In$_2$Pd$_2$Sc (space group R$\bar{3}$m) | r2SCAN | ε′(633 nm): -3.2 | ε$_2$ at 633 nm: 19
Ca4AgGa (space group C2/c) | r2SCAN | ε′(633 nm): -9.9 | ε$_2$ at 633 nm: 9.8